First-principles data

With rev-vdW-DF2//r2SCAN+rVV10, we obtain for the reaction O-[C3H9Si]* + ZnEt2 → O-ZnEt* + [C3H9Si]Et (ZnEt2 = diethylzinc) at a full inhibitor layer of (dimethylamino)trimethylsilane (bound by SiMe3(NMe2) + H* → SiC3H9* + C2H7N; 2.8 per nm²), less one molecule per cell, on amorphous SiO2 with 4.1×10¹⁴ OH/cm² (1.45 nm² cell) (remark: not checked against measurements; one patch of a glass that a learned potential made; the slab has a lower form) a transition-state energy relative to the separated reactants of 1.75 eV, a transition-state energy relative to the adsorbed state of 2.37 eV, a reaction energy to the adsorbed products, relative to the separated reactants of -0.29 eV and a reaction energy to the fully separated products, referenced to the separated reactants of 0.21 eV.